Simulation summary

[derived from diffusion Monte Carlo on cohesion (with LDA's fixed nodes) and from the RPA on formation and cohesion (on r²SCAN's orbitals)] Mg4TeS3 in Pm-3m: RPA underbinding in the cohesive energy = 0.15 eV/atom